| Crystal | Symmetry | Method | Bulk modulus B [GPa] |
|---|---|---|---|
| Ti$_2$SiC | P6$_3$/mmc | DFT (r2SCAN) | 175 |
| Mg$_2$VB$_6$ | R$\bar{3}$m | DFT (r2SCAN) | 177 |